## niobium monoarsenide in I41md, free-standing 0.8 nm diameter [110] nanowire, wire stoichiometry Nb7As7, 14 atoms in the 1D unit cell
PBEsol on rescaled r2SCAN geometries results
remark: not checked against measurements; partly reconstructed from the ideal cut
formation energy per atom relative to the parent bulk crystal at 0 K: 0.861 eV atom⁻¹
excess energy per unit nominal surface area at 0 K: 1.59 J/m^2

## reaction 11 Al3Ti(s) + Ti(CH3CH(CH3)O)4(g) → 4/3 Al2O3(s) + 12 TiC(s) + 91/3 Al(s) + 14 H2(g)
rev-vdW-DF2 results
remark: this method missed its lab check, putting depositions too far uphill
ΔE_rxn (electronic): -8.76 eV
Gibbs free energy change at 200 °C for gaseous reactants and products each at 1 bar: -19.24 eV
Gibbs free energy change at 300 °C for gaseous reactants and products each at 1 bar: -20.73 eV
Gibbs free energy change at 400 °C for gaseous reactants and products each at 1 bar: -22.24 eV

## polar orthorhombic (Pca21) Hf0.5Zr0.5O2 with Gd on 12.5% of the cation sites and compensating vacancies on 3.12% of the O sites, (111) film at +2% biaxial strain, one quasi-random Hf14Zr14Gd4O62 cell
r2SCAN results
remark: not checked against measurements; the polar phase is strongly distorted; linear only in small fields
mean static k value at fixed strain: 34.4
static relative permittivity ε_r along the film normal at constant strain: 33.6
ε_11^S (static, a = long axis): 23.5
constant-strain static dielectric constant, b-axis component: 31.9
static relative permittivity ε_r along the polar c-axis at constant strain: 47.7

## the gas-phase reaction Mg(NH2)2 → Mg(NH2) + NH2
PBE0-D3(BJ) results
reactant Mg-N distance to the leaving group: 1.887 Å
total WMBO to the leaving ligand: 0.43
relaxed force constant of the bond that breaks: 275 N/m
total Bader charge of the departing ligand in the reactant complex: -0.85 e
bond snapping energy (electronic, unrelaxed fragments): 344 kJ mol⁻¹